Computed values

[PBEsol] Y3AuZn2 [P4/mmm, No. 123]: B0 = 74 GPa
[HSE06] CaSc2AlO [P4/mmm, No. 123]: B0 = 87 GPa
[PET-MAD-S 1.6 (machine-learned potential)] AlRh6Si4 [P-6m2, No. 187]: B0 = 203 GPa
[HSE06] HfPt2Cu [I4/mmm, No. 139]: B0 = 210 GPa
[PBEsol] Zr3Pt2RhZn3 [P-62m, No. 189]: B0 = 155 GPa
[HSE06] PdFeOTe [P4/nmm, No. 129] (remark: doubtful: it relaxed to a cell whose proportions differ from the given one's by over 8%): B0 = 73 GPa
[PET-MAD-S 1.6+D3(BJ) (machine-learned potential)] Cd5MgSe3Te3 [P3m1, No. 156]: B0 = 43 GPa
[rVV10] Sn2HfSiO6 [R3]: B0 = 46 GPa
[PBEsol] ZrIr2Ga [I4/mmm]: B0 = 231 GPa
[MACE-MPA-0 (machine-learned potential)] Mn4Zn3GaGe4 [Amm2, No. 38]: B0 = 83 GPa
[PET-OMAD-S (machine-learned potential)] Sr2ZnGa3Al4 [P-4m2, No. 115]: B0 = 54 GPa
[SevenNet-0 (machine-learned potential)] ordered Ba0.25Sr0.25Ca0.5O [P4/mmm, No. 123]: B0 = 89 GPa
[PET-OMat-S (machine-learned potential)] YScAu4 [C2/m, No. 12]: B0 = 106 GPa
[PBEsol] Ru4NiPd3P4 [P-43m, No. 215]: B0 = 237 GPa
[MACE-MPA-0 (machine-learned potential)] CoMn3Ni4 [P4/mmm] (remark: not the ground state): B0 = 132 GPa
[PBEsol] SrAlSn [P-6m2, No. 187]: B0 = 43 GPa
[PET-OMAD-S (machine-learned potential)] Al2B4N5As [R3, No. 146]: B0 = 201 GPa
[PBEsol] CaLaAuGa [F-43m, No. 216]: B0 = 60 GPa
[MACE-MPA-0 (machine-learned potential)] Ta6VCr2Co3 [Immm, No. 71]: B0 = 237 GPa
[PBEsol] Ca2MgBiAs [Cmc21]: B0 = 41 GPa
[PBEsol] ordered LiBr0.2I0.8 [I4/mmm, No. 139]: B0 = 23 GPa
[PBEsol] Ca2Si3O8 [C2/m, No. 12]: B0 = 165 GPa
[PBEsol] ordered Mg0.5Hg0.5Se0.25Te0.75 [P-4m2, No. 115]: B0 = 41 GPa
[PBEsol] BaMg4Ga2Pb [P4/mmm]: B0 = 40 GPa
[PBEsol] BeCd4Se5 [I-4]: B0 = 56 GPa
[PET-MAD-S 1.6 (machine-learned potential)] TaGeP [P4/nmm, No. 129]: B0 = 148 GPa
[HSE06] SrRh2B2N [I4/mmm, No. 139]: B0 = 189 GPa
[PBEsol] Be3Cd5S8 [R3m, No. 160]: B0 = 67 GPa
[PBEsol] Cu2HfTe3 [P21/m, No. 11]: B0 = 38 GPa
[PET-OMat-S (machine-learned potential)] TlPbI3 [R-3, No. 148]: B0 = 13 GPa
[r2SCAN] Pt9Al2In [P-3m1, No. 164]: B0 = 238 GPa
[PBEsol] PdPt7Ge2 [Cm, No. 8]: B0 = 223 GPa